Calculated properties

Calculations on O$_{3}$ on amorphous SiO$_{2}$ bearing 2.1 nm⁻² –OSi(CH3)3 and 2.1 nm⁻² OH (coverage 0.69 per nm², reacted: CH3O3 (with CH3 from the surface, on Si)) with RPBE-D3//r2SCAN+rVV10 (remark: not checked against measurements; one small patch, and a learned potential made the glass; the surface is metastable, as it has a lower form; other products may be lower) yield a reactive adsorption energy E$_{ads}$ vs. gas-phase adsorbate (more negative = stronger binding) of -2.46 eV.
With rev-vdW-DF2//r2SCAN+rVV10, we obtain for CF$_{3}$/Si(100)-(2×1)-H (one H bonded to each dimer atom) (coverage 0.85 per nm², reacted: split into CF2 (on Si) and F (on Si), 1 C-F bond opened) (remark: not checked against measurements; other products may be lower) a reactive adsorption energy E$_{ads}$ vs. gas-phase adsorbate (more negative = stronger binding) of -1.61 eV.
Calculations on AlCl3 adsorbed on bare Rh(111) (coverage 1.01 per nm², reacted: split into AlCl2 (on Rh) and Cl (on Rh), 1 Al-Cl bond opened) with rev-vdW-DF2 (remark: the same calculation in r2SCAN+rVV10 missed its lab check; counts from the monomer, though the vapour can be largely dimers; other products may be lower) yield a reactive adsorption energy E$_{ads}$ vs. gas-phase adsorbate (more negative = stronger binding) of -2.28 eV.
With rev-vdW-DF2, we obtain for HBr on an otherwise clean Ti(0001) surface (coverage 0.84 per nm², reacted: split into Br (on Ti) and H (on Ti), 1 Br-H bond opened) (remark: the same calculation in r2SCAN+rVV10 missed its lab check; the program warned about an electronic state; other products may be lower) a reactive adsorption energy E$_{ads}$ vs. gas-phase adsorbate (more negative = stronger binding) of -4.06 eV.
With HSE06-D3//r2SCAN+rVV10, we obtain for SiCl$_{4}$ on hydroxylated α-Al$_{2}$O$_{3}$ (1$\bar{1}$02) with 4.1 on-top OH and 4.1 bridging OH groups per nm² (coverage 0.82 per nm², reacted: split into SiCl3 (on O) and Cl (on Al), 1 Si-Cl bond opened) (remark: not checked against measurements; other products may be lower) a reactive adsorption energy E$_{ads}$ vs. gas-phase adsorbate (more negative = stronger binding) of -2.01 eV.
Calculations on Sn(NMe2)4 adsorbed on Ge(100)-(2×1), with one Cl on each dimer atom (coverage 0.78 per nm², reacted: split into SnC6H18N3Cl (with Cl from the surface, unbound) and C2H6N (on Ge), 1 Sn-N bond opened) with rev-vdW-DF2//r2SCAN+rVV10 (remark: not checked against measurements; other products may be lower) yield a reactive adsorption energy E$_{ads}$ vs. gas-phase adsorbate (more negative = stronger binding) of -1.16 eV.
Calculations on SiH$_{3}$(NiPr$_{2}$) precursor or reactant on an unpassivated monoclinic HfO$_{2}$($\bar{1}$11) surface (coverage 0.76 per nm², reacted: split into SiC6H16N (on O) and H (on Hf), 1 Si-H bond opened) with ωB97M-V//r2SCAN+rVV10 (remark: not checked against measurements; other products may be lower) yield a reactive adsorption energy E$_{ads}$ vs. gas-phase adsorbate (more negative = stronger binding) of -2.08 eV.
With rev-vdW-DF2//r2SCAN+rVV10, we obtain for the H$_{2}$S/amorphous InGaZnO$_{4}$ adsorption system with a bare substrate (coverage 0.86 per nm², reacted: split into SH (on Zn) and H (on O), 1 S-H bond opened) (remark: not checked against measurements; one small patch, and a learned potential made the glass; other products may be lower) a reactive adsorption energy E$_{ads}$ vs. gas-phase adsorbate (more negative = stronger binding) of -1.81 eV.